[r²SCAN] Sr2Mg6RhIr (space group Fm-3m): N(E_F) = 0.46 per eV per atom
[r²SCAN] La2Co4GaGe3 (space group P-4m2): N(E_F) = 0.69 per eV per atom
[r²SCAN] Ca8MgRh2 (space group C2/m): N(E_F) = 0.65 per eV per atom
[r²SCAN] Ba2Ag5In3 (space group Ibam): N(E_F) = 0.53 per eV per atom
[r²SCAN] Mg3CoRh2Sn3 (space group P-62m): N(E_F) = 0.42 per eV per atom
[r²SCAN] HfVGaN (space group P-3m1): N(E_F) = 0.33 per eV per atom
[r2SCAN+U] Sr3LaMn4O12 (space group Pmm2): N(E_F) = 0.099 per eV per atom
[r²SCAN] YCo2SiB (space group I4mm): N(E_F) = 0.40 per eV per atom